DFT results

compound & space group & system & functional & result \\
\hline
full-Heusler MnCo2Sb & - & (100) facet, terminated by half a layer of MnSb, with 2 Co beneath & DFT-r2SCAN & outward relaxation of surface Mn atoms relative to the slab center -0.15 Å; outward relaxation of surface Sb atoms relative to the slab center -0.04 Å \\
AgCu4Ho & F-43m & (110) facet, terminated by half a layer of Cu, with HoCu2Ag beneath & DFT-r2SCAN & outward relaxation of surface Cu atoms relative to the slab center -0.17 Å \\
C15 Mg2La & Fd-3m & (100) facet, terminated by half a layer of Mg, with La beneath & DFT-r2SCAN & outward relaxation of surface Mg atoms relative to the slab center -0.20 Å \\
CsN3O4 & Pca21 & (110) surface, ending in NO over O, half a plane of N4O2 and Cs & DFT-r2SCAN & outward relaxation of surface O atoms relative to the slab center -0.20 Å; outward relaxation of surface N atoms relative to the slab center -0.46 Å \\